- monoclinic LiO<sub>2</sub>Pr (space group P2<sub>1</sub>/c): HSE06 hybrid DFT (remark: 4f levels left out) calculated band-gap energy 5.0 eV